First-principles data

formula & symmetry & system & theory & result \\
\hline
CaIrPtSiGe & Pmm2 & 1 + 1 superlattice & r2SCAN & formation energy from the elements -0.91 eV per atom \\
tetragonal CaCoAuSi$_{2}$ & I$\bar{4}$m2, tetragonal & - & HSE06 & calculated band gap 0.00 eV \\